| Compound | Symmetry | Method | Result |
|---|---|---|---|
| SrCa2PbS4 | Imma | r2SCAN+rVV10 | hole mass (along b) 0.50 m_e; hole mass (along a) 0.81 m_e; hole mass (along c) 11 m_e |
| Ag2WTe4O12 | C2/c | r²SCAN | hole mass (along b) 5.7 m_e; hole mass (at 14° from [101]) 17 m_e; hole mass (at 11° from [10−1]) 49 m_e |
| Cs4KF5 | I4/m | r²SCAN | hole mass (in the ab plane) 12 m_e; hole mass (along c) 1.1 m_e |
| Nd2MgSnO6 | P21/c | r²SCAN | hole mass (along b) 4.7 m_e; hole mass (at 20° from [101]) 5.9 m_e; hole mass (at 15° from [10−1]) 6.8 m_e |
| Tl3BiPu2S6 | C2/m | r2SCAN+rVV10 | hole mass (at 5° from the normal to the bc plane) 9.8 m_e; hole mass (along b) 34 m_e; hole mass (at 5° from c) 40 m_e |
| SrAcVO4 | I4mm | r2SCAN+U | hole mass (in the ab plane) 26 m_e; hole mass (along c) 5.0 m_e |
| C11H20Cl3NO3 | P21 | r2SCAN+rVV10 | hole mass (along b) 2.7 m_e |
| Rb2TlInBr4 | P2/m | r2SCAN+rVV10 | hole mass (at 9° from [10−1]) 4.3 m_e; hole mass (along b) 4.4 m_e; hole mass (at 9° from [101]) 5.8 m_e |
| BiInS3 | Ama2 | r2SCAN+rVV10 | hole mass (along a) 0.73 m_e; hole mass (along b) 1.4 m_e; hole mass (along c) 2.4 m_e |
| C9H13Cl2N3O | P-1 | r2SCAN+rVV10 | hole mass (at 19° from the normal to the bc plane) 1.5 m_e; hole mass (at 13° from [01−1]) 4.5 m_e |
| Nb3TeBr4Cl3 | P3m1 | r2SCAN+rVV10 | hole mass (in the ab plane) 9.7 m_e; hole mass (along c) 8.1 m_e |
| RbInTe2 | I4/mcm | r2SCAN+rVV10 | hole mass (in the ab plane) 0.75 m_e; hole mass (along c) 1.1 m_e |
| Li3PaBr8 | R-3m | r2SCAN+rVV10 | hole mass (in the ab plane) 6.3 m_e; hole mass (along c) 1.7 m_e |
| Er2P3N7 | P-421m | r²SCAN | hole mass (in the ab plane) 1.9 m_e; hole mass (along c) 1.3 m_e |
| C18H24K2O8S2 | P-1 | r2SCAN+rVV10 | hole mass (at 11° from [1−10]) 6.9 m_e; hole mass (at 12° from c) 27 m_e |
| CuCd(SeO3)2 | P21/c | r²SCAN | hole mass (along b) 7.1 m_e; hole mass (along c) 7.4 m_e |
| C4H3KN2O4 | C2/c | r2SCAN+rVV10 | hole mass (at 37° from the normal to the ab plane) 6.9 m_e; hole mass (along b) 20 m_e; hole mass (at 37° from a) 48 m_e |
| Ba3Cr2SbO9 | Ama2 | r2SCAN+U | hole mass (along c) 4.8 m_e; hole mass (along b) 6.4 m_e; hole mass (along a) 20 m_e |
| Ruddlesden–Popper Sr4Ti3O10 | - | r²SCAN | hole mass (in the ab plane) 1.9 m_e; hole mass (along c) 7.1 m_e |
| ZnAl2Te2Se2 | C2 | r2SCAN+rVV10 | hole mass (along a) 0.23 m_e; hole mass (along b) 2.3 m_e; hole mass (normal to the ab plane) 19 m_e |
| Pr3CCl5 | C2/c | r2SCAN+rVV10 | hole mass (at 17° from the normal to the ab plane) 9.2 m_e; hole mass (at 17° from a) 11 m_e; hole mass (along b) 11 m_e |
| Sr2PdNpO6 | C2/m | r²SCAN | hole mass (at 4° from c) 1.5 m_e; hole mass (along b) 3.0 m_e; hole mass (at 4° from the normal to the bc plane) 9.4 m_e |
| NaLiAc2Te4 | P2/m | r2SCAN+rVV10 | hole mass (normal to the bc plane) 0.37 m_e; hole mass (along b) 1.7 m_e; hole mass (along c) 1.7 m_e |
| LiAc2TcO6 | P21/c | r²SCAN | hole mass (at 13° from c) 5.0 m_e; hole mass (along b) 8.2 m_e; hole mass (at 13° from the normal to the bc plane) 14 m_e |
| LaGd3S6 | P21/m | r²SCAN | hole mass (at 4° from [10−1]) 0.38 m_e; hole mass (along b) 1.3 m_e; hole mass (at 5° from [101]) 2.0 m_e |
| SnGeS2 | Pmn21 | r2SCAN+rVV10 | hole mass (along c) 0.30 m_e; hole mass (along a) 0.36 m_e; hole mass (along b) 2.5 m_e |
| BaScPuO6 | P-31c | r²SCAN | hole mass (in the ab plane) 4.9 m_e; hole mass (along c) 2.0 m_e |
| AuSb(PO4)2 | C2/m | r²SCAN | hole mass (along b) 5.5 m_e; hole mass (along [101]) 11 m_e |
| cyanochroite (K2Cu(SO4)2·6H2O) | - | r²SCAN | hole mass (along b) 26 m_e; hole mass (along c) 42 m_e |
| MnSb2N4H8S4 | C2/c | r2SCAN+rVV10 | hole mass (along b) 4.6 m_e; hole mass (normal to the bc plane) 9.6 m_e |
| SrAgScSe3 | Pnma | r²SCAN | hole mass (along b) 0.30 m_e; hole mass (along c) 1.3 m_e; hole mass (along a) 1.8 m_e |
| LaI2Cl | Cmcm | r2SCAN+rVV10 | hole mass (along c) 0.87 m_e; hole mass (along a) 3.4 m_e; hole mass (along b) 4.6 m_e |